Sc6Ge2PTe3 in C2/m
functional: r2SCAN meta-GGA
11 component of the elastic stiffness tensor in Voigt notation: 142 GPa
12 component of the elastic stiffness tensor in Voigt notation: 39.7 GPa
13 component of the elastic stiffness tensor in Voigt notation: 48.2 GPa
22 component of the elastic stiffness tensor in Voigt notation: 143 GPa
23 component of the elastic stiffness tensor in Voigt notation: 48.4 GPa
33 component of the elastic stiffness tensor in Voigt notation: 131 GPa

SnGaPt4Sc2 in Amm2
functional: r2SCAN meta-GGA
11 component of the elastic stiffness tensor in Voigt notation: 294 GPa
12 component of the elastic stiffness tensor in Voigt notation: 113 GPa
13 component of the elastic stiffness tensor in Voigt notation: 132 GPa
22 component of the elastic stiffness tensor in Voigt notation: 173 GPa
23 component of the elastic stiffness tensor in Voigt notation: 124 GPa
33 component of the elastic stiffness tensor in Voigt notation: 169 GPa

Ir3La8Te4S in R-3m
functional: r²SCAN+rVV10
11 component of the elastic stiffness tensor in Voigt notation: 100 GPa
12 component of the elastic stiffness tensor in Voigt notation: 48.2 GPa
13 component of the elastic stiffness tensor in Voigt notation: 49.2 GPa
33 component of the elastic stiffness tensor in Voigt notation: 107 GPa
44 component of the elastic stiffness tensor in Voigt notation: 25.2 GPa
14 component of the elastic stiffness tensor in Voigt notation: -2.8 GPa

C12H11NO2S in P-1
functional: r²SCAN+rVV10
11 component of the elastic stiffness tensor in Voigt notation: 15.7 GPa
12 component of the elastic stiffness tensor in Voigt notation: 4.6 GPa
13 component of the elastic stiffness tensor in Voigt notation: 9.6 GPa
22 component of the elastic stiffness tensor in Voigt notation: 25.3 GPa
23 component of the elastic stiffness tensor in Voigt notation: 8.5 GPa
33 component of the elastic stiffness tensor in Voigt notation: 24.0 GPa

Ag2HfTeO6 in R3
functional: r2SCAN meta-GGA
remark: elastically unstable
15 component of the elastic stiffness tensor in Voigt notation: -0.2 GPa

Pt5MgGe in P4/mmm
functional: r2SCAN meta-GGA
11 component of the elastic stiffness tensor in Voigt notation: 286 GPa
12 component of the elastic stiffness tensor in Voigt notation: 178 GPa
13 component of the elastic stiffness tensor in Voigt notation: 154 GPa
33 component of the elastic stiffness tensor in Voigt notation: 269 GPa
44 component of the elastic stiffness tensor in Voigt notation: 85.3 GPa
66 component of the elastic stiffness tensor in Voigt notation: 118 GPa

ZrYS3 in Pnma
functional: r2SCAN meta-GGA
11 component of the elastic stiffness tensor in Voigt notation: 145 GPa
12 component of the elastic stiffness tensor in Voigt notation: 69.6 GPa
13 component of the elastic stiffness tensor in Voigt notation: 83.9 GPa
22 component of the elastic stiffness tensor in Voigt notation: 190 GPa
23 component of the elastic stiffness tensor in Voigt notation: 62.4 GPa
33 component of the elastic stiffness tensor in Voigt notation: 107 GPa

AuCo5S8 in F-43m
functional: r2SCAN meta-GGA
11 component of the elastic stiffness tensor in Voigt notation: 179 GPa
12 component of the elastic stiffness tensor in Voigt notation: 85.0 GPa
44 component of the elastic stiffness tensor in Voigt notation: 49.4 GPa